Calculated properties

DFT-HSE06 run on I5In4Rb [I4/m], +0.75% biaxial strain in the (001) plane finished: ε⊥ (normal to the (001) plane) = -0.189 %
DFT-HSE06 run on Ir4GeSi [P4/mmm] finished: bulk elastic modulus = 267 GPa
DFT (LDA) run on GaIn3Se2Te2 [R3m] finished: E_form = -0.37 eV per atom
DFT-PBEsol run on CrMn2Ni [P4/mmm], -0.75% uniaxial strain along [100] (remark: doubtful; without LO-TO splitting) finished: highest-frequency Γ mode without LO–TO splitting = 291 cm^-1